DFT results

Within r²SCAN ΔSCF, an O atom (neighbours Ga at 1.81 Å (which has 4 O), Zn at 1.93 Å (4 O), In at 2.04 Å (5 O)) in a-InGaZnO₄ at a low density of 5.24 g/cm³ (defect-free, quenched sample 5) (remark: not checked against measurements; a learned potential made the glass) is found to have a core-level O 1s binding-energy shift (relative to its element's mean in the defect-free film) of -0.52 eV.

Within HSE06 ΔSCF on r²SCAN geometries, an O atom (neighbours Zn at 1.96 Å (which has 4 O), Zn at 2.02 Å (4 O), In at 2.26 Å (5 O), In at 2.27 Å (6 O); 2.52 Å from the defect) at an O vacancy (charge +2; the missing O was bonded to 2 In and 1 Zn; nearest metals In at 2.1 Å, Zn at 2.2 Å, In at 2.3 Å, Zn at 2.9 Å and In at 2.9 Å) in amorphous In-Zn oxide (In:Zn = 1:1) (remark: not checked against measurements; a learned potential made the glass; without the cell's charged background, about 0.2 eV higher per unit of positive charge) is found to have a core-level O 1s binding-energy shift (relative to its element's mean in the defect-free film) of 0.35 eV.

An O atom (of a hydroxyl; neighbours Ga at 1.88 Å (which has 4 O), In at 2.14 Å (6 O); H at 0.973 Å; 0.97 Å from the defect) at interstitial H (charge +1; as a hydroxyl; nearest metals Ga at 2.4 Å, Ga at 2.6 Å, In at 2.7 Å, Ga at 2.9 Å and Ga at 3.6 Å) in amorphous In-Ga oxide (In:Ga = 1:5) was studied in LAK ΔSCF on r²SCAN geometries (remark: a learned potential made the glass; without the cell's charged background, about 0.2 eV higher per unit of positive charge), where its core-level O 1s binding-energy shift (relative to its element's mean in the defect-free film) equals 1.73 eV.

Within r²SCAN ΔSCF on HSE06 geometries, an O atom (bonded to 2 Si at 1.65 to 1.67 Å and 1 Hf at 2.49 Å; 2.7 Å into the amorphous SiO2 from the SiO2/HfO2 interface nearest the channel's lower face) in a stack of HfO2/nitrided SiO2 on Si(001) (remark: atoms' shifts narrowly missed their lab check; one small model of the interface) is found to have a core-level O 1s binding-energy shift (relative to the mean line inside the amorphous SiO2 on the channel's upper face) of 1.13 eV.

Within r²SCAN ΔSCF on HSE06 geometries, an O atom (bonded to 2 Si at 1.62 Å with an angle of 147°; 2.5 Å into the amorphous SiO2 from the Si0.75Ge0.25/SiO2 interface at the channel's upper face) in a stack of HfO₂/SiO₂ on (001) Si₀.₇₅Ge₀.₂₅ coherently strained to silicon (remark: atoms' shifts narrowly missed their lab check; one small model of the interface; the alloy is an ordered stand-in) is found to have a core-level O 1s binding-energy shift (relative to the mean line inside the amorphous SiO2 on the channel's upper face) of 0.00 eV.

Within HSE06 ΔSCF on r²SCAN geometries, interstitial H neighboring the O self-interstitial in cubic Y₂O₃ in Ia-3 (charge -1, atom: O with 4 Y at 2.18 to 2.31 Å and 1 O at 2.65 Å, 2.7 Å from the defect) (remark: such values missed their lab check) is found to have a core-level O 1s binding-energy shift (relative to the perfect crystal) of -0.48 eV.

An O atom (of a hydroxyl; neighbours Zn at 1.97 Å (which has 4 O), Ga at 2.18 Å (5 O), In at 2.26 Å (6 O); H at 1.009 Å; 1.01 Å from the defect) at interstitial H (charge -1; as a hydroxyl; nearest metals Ga at 2.4 Å, Zn at 2.5 Å, Zn at 2.5 Å, In at 2.5 Å and Zn at 2.6 Å) in amorphous In-Ga-Zn-O (In:Ga:Zn = 2:1:3) was studied in LAK ΔSCF on r²SCAN geometries (remark: a learned potential made the glass; it may ionize in a larger cell; metals trap two of the electrons, and in HSE06 such forms are almost never as stable as charge +1; includes a lasting rearrangement of the glass; without the cell's charged background, about 0.2 eV higher per unit of positive charge), where its core-level O 1s binding-energy shift (relative to its element's mean in the defect-free film) equals 1.03 eV.

Within HSE06 ΔSCF on r²SCAN geometries, an O atom (neighbours In at 2.04 Å (which has 4 O), In at 2.07 Å (5 O), In at 2.15 Å (5 O); 2.58 Å from the defect) at an O vacancy holding one H (charge +1; as H on metal; the missing O was bonded to 3 In; nearest metals In at 2.0 Å, In at 2.3 Å, In at 2.4 Å, In at 3.1 Å and In at 3.6 Å) in amorphous In-Ga-Zn-O (In:Ga:Zn = 10:1:1) (remark: not checked against measurements; a learned potential made the glass; without the cell's charged background, about 0.2 eV higher per unit of positive charge) is found to have a core-level O 1s binding-energy shift (relative to its element's mean in the defect-free film) of 0.51 eV.

Within HSE06 ΔSCF on r²SCAN geometries, an O atom (neighbours Ga at 1.85 Å (which has 4 O), Ga at 1.87 Å (4 O), In at 2.13 Å (5 O)) in amorphous In-Ga-Zn-O (In:Ga:Zn = 1:3:2) (defect-free, quenched sample 7) (remark: not checked against measurements; a learned potential made the glass) is found to have a core-level O 1s binding-energy shift (relative to its element's mean in the defect-free film) of 0.38 eV.

An O atom (neighbours Ga at 1.87 Å (which has 4 O), Zn at 1.92 Å (4 O), Zn at 2.05 Å (4 O), In at 2.27 Å (6 O); 3.22 Å from the defect) at interstitial H (charge -1; as H on metal; nearest metals Ga at 1.5 Å, In at 2.3 Å, Zn at 2.5 Å, Zn at 2.5 Å and Zn at 3.1 Å) in amorphous In-Ga-Zn oxide (In:Ga:Zn = 1:1:4) was studied in LAK ΔSCF on r²SCAN geometries (remark: not checked against measurements; a learned potential made the glass; usually not the lowest form at this charge; includes a lasting rearrangement of the glass; without the cell's charged background, about 0.2 eV higher per unit of positive charge), where its core-level O 1s binding-energy shift (relative to its element's mean in the defect-free film) equals 0.46 eV.

Within LAK ΔSCF on r²SCAN geometries, an O atom (bonded to 1 Al at 1.76 Å and 2 Hf at 2.03 to 2.08 Å; bonded to the added Al; 4.0 Å into the amorphous HfO2 from the electrode's outer plane) at Al on Hf's site (3.1 Å into the amorphous HfO2 from the electrode's outer plane) in a stack of metal-insulator-metal stack (amorphous HfO₂, TiN(001) electrodes, O excess of 5.2 atoms/nm²) (remark: atoms' shifts narrowly missed their lab check; one small model of the interface; the stack has a lower, rebuilt form; includes a wider rearrangement of the stack) is found to have a core-level O 1s binding-energy shift (relative to the same atom without the defect) of 0.06 eV.

An O atom (in ClOS; bonded to S, and to Si of the surface) of reacted SOCl2 (split into ClOS (on Si) and Cl (on Si)) on H–Si(100)(2×1) with one Si–H bond per dimer atom (coverage 0.85 per nm²) was studied in PBEsol ΔSCF on r²SCAN+rVV10 geometries (remark: not checked against measurements; other products may be lower), where its core-level O 1s binding-energy shift (relative to O bonded to S in gaseous SOCl2) equals -2.21 eV.

Within r²SCAN ΔSCF on r²SCAN+rVV10 geometries, an O atom (in O3; bonded to 2 O) of reacted O3 (turned into CH3O3 (with CH3 from the slab, on Si)) on α-cristobalite SiO2(101) with 2.4 OSiMe3 and 2.4 OH per nm² (coverage 0.61 per nm²) (remark: not checked against measurements; one of several forms of this termination; other products may be lower; less sure, as electrons probably drifted into a level that the hole pulls down) is found to have a core-level O 1s binding-energy shift (relative to O bonded to O in gaseous O3) of -1.92 eV and a final-state (screening) part of the O 1s shift (relative to O bonded to O in gaseous O3) of -1.77 eV.

A W dopant on a Ti site in antiferrodistortive SrTiO₃ (charge +2, atom: O with 1 W at 1.91 Å, 1 Ti at 2.08 Å and 4 Sr at 2.72 to 2.92 Å, 1.9 Å from the defect) was studied in HSE06 ΔSCF on r²SCAN geometries (remark: such values missed their lab check), where its core-level O 1s binding-energy shift (relative to the same site in the perfect crystal) equals 0.72 eV and its core-level O 1s binding-energy shift (relative to the mean over O's sites in the perfect crystal) equals 0.72 eV.

The O vacancy in monoclinic ZrO₂ in P2₁/c (charge +2, on the O site with 3 Zr at 2.05 to 2.16 Å, atom: O with 4 Zr at 2.10 to 2.39 Å, 2.2 Å from the defect) was studied in PBEsol ΔSCF on r²SCAN geometries (remark: such values missed their lab check), where its core-level O 1s binding-energy shift (relative to the same site in the perfect crystal) equals 0.71 eV and its core-level O 1s binding-energy shift (relative to the mean over O's sites in the perfect crystal) equals 0.94 eV.

Within PBEsol ΔSCF on HSE06 geometries, an O atom (bonded to 3 Hf at 2.02 to 2.40 Å; 3.8 Å from the defect's centre; 4.3 Å into the amorphous HfO2 from the interface) at a regular Hf atom (as a self-trapping site) (charge -1; spin moment 1 μB; 2.0 Å into the amorphous HfO2 from the interface) in a stack of a-HfO₂ on a-SiO₂ (remark: atoms' shifts narrowly missed their lab check; one small model of the interface; the mean of any spin-split line; includes a wider rearrangement of the stack) is found to have a core-level O 1s binding-energy shift (relative to the same atom without the defect) of -0.20 eV.

The O atom (of those within 4 Å) whose 1s level changes most at an O vacancy (charge 0) in amorphous In-Ga-Zn-O (In:Ga:Zn = 2:3:1) was studied in r²SCAN ΔSCF (remark: not checked against measurements; a learned potential made the glass; some sites may ionize in a larger cell), where its core-level O 1s binding-energy shift (relative to its element's mean in the defect-free film, mean over 7 sites) equals -0.21 eV, its core-level O 1s binding-energy shift (relative to its element's mean in the defect-free film, lowest of 7 sites) equals -0.63 eV, its core-level O 1s binding-energy shift (relative to its element's mean in the defect-free film, highest of 7 sites) equals 0.40 eV and its scatter (1σ) of the core-level O 1s binding-energy shift (over 7 sites) equals 0.38 eV.

Within LAK ΔSCF on r²SCAN geometries, an O atom (neighbours Ga at 1.91 Å (which has 5 O), Ga at 1.93 Å (4 O), In at 2.21 Å (6 O), In at 2.35 Å (5 O); 2.06 Å from the defect) at an O vacancy (charge +2; the missing O was bonded to 1 In and 2 Ga; nearest metals In at 1.9 Å, Ga at 2.0 Å, Ga at 2.1 Å, In at 3.3 Å and In at 3.4 Å) in amorphous oxide of In and Ga in the atomic ratio 1:2 (remark: not checked against measurements; a learned potential made the glass; includes a lasting rearrangement of the glass; without the cell's charged background, about 0.2 eV higher per unit of positive charge) is found to have a core-level O 1s binding-energy shift (relative to its element's mean in the defect-free film) of 0.86 eV.

An O atom (bonded to 4 Al at 1.80 to 2.07 Å; 4.6 Å into the amorphous Al2O3 from the interface) in a stack of a-Al₂O₃ on a-InGa₃Zn₂O₈ was studied in PBEsol ΔSCF on HSE06 geometries (remark: atoms' shifts narrowly missed their lab check; one small model of the interface; includes this model's interface dipole), where its core-level O 1s binding-energy shift (relative to the mean line inside the amorphous InGa3Zn2O8) equals 0.63 eV, its initial-state part of the O 1s shift (relative to the mean line inside the amorphous InGa3Zn2O8) equals -0.50 eV and its final-state (screening) part of the O 1s shift (relative to the mean line inside the amorphous InGa3Zn2O8) equals 1.13 eV.

Within PBEsol ΔSCF on r²SCAN geometries, C on Al's site next to interstitial O in alpha-Al2O3 in R-3c (charge +1, atom: O with 1 C at 1.41 Å and 1 O at 1.47 Å, part of the defect) (remark: such values missed their lab check) is found to have a core-level O 1s binding-energy shift (relative to the perfect crystal) of 2.58 eV.

Within LAK ΔSCF on r²SCAN geometries, an O atom (neighbours Ga at 1.87 Å (which has 4 O), Ga at 1.91 Å (4 O), Ga at 1.91 Å (4 O)) in amorphous In-Ga-Zn oxide (In:Ga:Zn = 1:3:6) (defect-free, quenched sample 3) (remark: not checked against measurements; a learned potential made the glass) is found to have a core-level O 1s binding-energy shift (relative to its element's mean in the defect-free film) of 0.82 eV.

An O atom (in C5H2F5O2; bonded to H and C, and to Ti of the surface; donating an H bond to O) of reacted hexafluoroacetylacetone (enol) (split into C5H2F5O2 (on Ti) and F (on Ti)) on bare TiN(100) surface (coverage 0.86 per nm²) was studied in r²SCAN ΔSCF on r²SCAN+rVV10 geometries (remark: not checked against measurements; other products may be lower), where its core-level O 1s binding-energy shift (relative to O bonded to H and C in gaseous Hhfac, after adding the adsorbate-free surface's work function) equals -3.60 eV, its initial-state part of the O 1s shift (relative to O bonded to H and C in gaseous Hhfac, after adding the adsorbate-free surface's work function) equals -1.65 eV and its final-state (screening) part of the O 1s shift (relative to O bonded to H and C in gaseous Hhfac, after adding the adsorbate-free surface's work function) equals -1.95 eV.

Within r²SCAN ΔSCF on HSE06 geometries, an O atom (bonded to 2 Si at 1.61 to 1.64 Å with an angle of 148°; 2.6 Å from the defect's centre; 0.4 Å into the amorphous SiO2 from the interface) at interstitial H (charge +1; 0.2 Å into the Si from the interface) in a stack of structural model 2 of SiO₂ on (001)-oriented Si (remark: atoms' shifts narrowly missed their lab check; one small model of the interface; includes a wider rearrangement of the stack; atoms move off their sites) is found to have a core-level O 1s binding-energy shift (relative to the same atom without the defect) of 0.99 eV.

Within r²SCAN ΔSCF on r²SCAN+rVV10 geometries, an O atom (bonded to Ru, and to 3 Ru of the surface) of intact adsorbed RuO4 on clean Ru(0001) (coverage 0.99 per nm²) (remark: not checked against measurements; partly dissociated, with a bond stretched by over 18%; at best metastable, as a reacted form is lower) is found to have a core-level O 1s binding-energy shift (relative to O bonded to Ru in gaseous RuO4, after adding the adsorbate-free surface's work function) of -3.87 eV, an initial-state part of the O 1s shift (relative to O bonded to Ru in gaseous RuO4, after adding the adsorbate-free surface's work function) of -0.53 eV and a final-state (screening) part of the O 1s shift (relative to O bonded to Ru in gaseous RuO4, after adding the adsorbate-free surface's work function) of -3.34 eV.